Task: estimate the DFT (r2SCAN) result for Zn12Ca (I4/mmm, tetragonal).
Answer: ρλ along the worst axis 16.0 ×10⁻¹⁶ Ω m²

Task: estimate the DFT (r2SCAN) result for MnZrHf2 (Cmcm, orthorhombic).
Answer: ρλ along the worst axis 69.7 ×10⁻¹⁶ Ω m²

Q: What does DFT (r2SCAN) give for Ti3Er2Si4 (P41212, tetragonal)?
A: The ρλ along the worst axis is 52.5 ×10⁻¹⁶ Ω m² and the degree of transport spin polarisation is 12 %.

Task: estimate the DFT (r2SCAN) result for Ir3Th7 (P63mc, hexagonal).
Answer: ρλ along the worst axis 29.1 ×10⁻¹⁶ Ω m²

Q: What does DFT (r2SCAN) give for CuPtBa6 (R-3, rhombohedral)?
A: The ρλ along the worst axis is 57.6 ×10⁻¹⁶ Ω m² and the degree of transport spin polarisation is 8 %.

Task: estimate the r²SCAN+rVV10 result for Pd2Sr3Sb4 (C2/m, monoclinic).
Answer: ρλ along the worst axis 99.1 ×10⁻¹⁶ Ω m²

Task: estimate the DFT (r2SCAN) result for Cu4CaSi2 (I4/mcm, tetragonal).
Answer: ρλ along the worst axis 16.0 ×10⁻¹⁶ Ω m²

Task: estimate the DFT (r2SCAN) result for IrRhW2 (Pmm2, orthorhombic).
Answer: ρλ along the worst axis 8.61 ×10⁻¹⁶ Ω m²

Q: What does DFT (r2SCAN) give for Y4C5 (Pbam, orthorhombic)?
A: The ρλ along the worst axis is 31.8 ×10⁻¹⁶ Ω m².

Q: What does DFT (r2SCAN) give for Cu3Rh (C2/m, monoclinic)?
A: The ρλ along the worst axis is 16.0 ×10⁻¹⁶ Ω m².

Q: What does DFT (r2SCAN) give for NiMg11La (C2/m, monoclinic)?
A: The ρλ along the worst axis is 21.4 ×10⁻¹⁶ Ω m².

Q: What does DFT (r2SCAN) give for CaLa2YS4 (P2/m)?
A: The ρλ along the worst axis is 19.5 ×10⁻¹⁶ Ω m².

Q: What does DFT (r2SCAN) give for Ru2ErSi2 (I4/mmm, tetragonal)?
A: The ρλ along the worst axis is 15.9 ×10⁻¹⁶ Ω m².

Q: What does DFT (r2SCAN) give for AlPt2MgCa (I-4m2, tetragonal)?
A: The ρλ along the worst axis is 14.2 ×10⁻¹⁶ Ω m².

Task: estimate the DFT (r2SCAN) result for AgGdGe (P-62m, hexagonal).
Answer: ρλ along the worst axis 314 ×10⁻¹⁶ Ω m²

Q: What does DFT (r2SCAN) give for SnAu4Ag5 (C2/m, monoclinic)?
A: The ρλ along the worst axis is 14.0 ×10⁻¹⁶ Ω m².

Q: What does DFT (r2SCAN) give for In2Rh2Ba (P4/nmm, tetragonal)?
A: The ρλ along the worst axis is 54.1 ×10⁻¹⁶ Ω m².

Q: What does DFT (r2SCAN) give for Ti3ZrGe2 (I4mm, tetragonal)?
A: The ρλ along the worst axis is 44.9 ×10⁻¹⁶ Ω m².

Q: What does DFT (r2SCAN) give for InAu2Pd5Ca2 (P4/mbm, tetragonal)?
A: The ρλ along the worst axis is 35.5 ×10⁻¹⁶ Ω m².

Q: What does DFT (r2SCAN) give for Pd2La6C (P21/c, monoclinic)?
A: The ρλ along the worst axis is 40.4 ×10⁻¹⁶ Ω m².

Q: What does DFT (r2SCAN) give for CuAsSe (Pnma)?
A: The ρλ along the worst axis is 361 ×10⁻¹⁶ Ω m².

Task: estimate the DFT (r2SCAN) result for In2ZnY3 (P4/mmm, tetragonal).
Answer: ρλ along the worst axis 35.8 ×10⁻¹⁶ Ω m²

Q: What does DFT (r2SCAN) give for Mg3Ca7 (C2/m, monoclinic)?
A: The ρλ along the worst axis is 21.4 ×10⁻¹⁶ Ω m².

Q: What does DFT (r2SCAN) give for Lu5Ga3 (P63/mcm)?
A: The ρλ along the worst axis is 27.8 ×10⁻¹⁶ Ω m².

Q: What does DFT (r2SCAN) give for Al14GaZn (Amm2, orthorhombic)?
A: The ρλ along the worst axis is 7.44 ×10⁻¹⁶ Ω m².

Task: estimate the DFT (r2SCAN) result for TiMgSc2N (P4/mmm, tetragonal).
Answer: ρλ along the worst axis 19.1 ×10⁻¹⁶ Ω m²

Task: estimate the DFT (r2SCAN) result for Ta2NbAu (Cmmm).
Answer: ρλ along the worst axis 18.4 ×10⁻¹⁶ Ω m²

Task: estimate the DFT (r2SCAN) result for Ga3Pt4La2Si (P-4m2, tetragonal).
Answer: ρλ along the worst axis 45.2 ×10⁻¹⁶ Ω m²

Q: What does DFT (r2SCAN) give for BaPd6In6 (Immm)?
A: The ρλ along the worst axis is 32.4 ×10⁻¹⁶ Ω m².

Q: What does DFT (r2SCAN) give for Sn2Ni4MnCr (R-3m, rhombohedral)?
A: The ρλ along the worst axis is 14.7 ×10⁻¹⁶ Ω m² and the degree of transport spin polarisation is 41 %.

Q: What does DFT (r2SCAN) give for Ga2Ru2YC (P4/mmm, tetragonal)?
A: The ρλ along the worst axis is 14.3 ×10⁻¹⁶ Ω m².

Task: estimate the DFT (r2SCAN) result for YbAl3AmO7 (Cmm2).
Answer: ρλ along the worst axis 579 ×10⁻¹⁶ Ω m² and degree of transport spin polarisation 100 %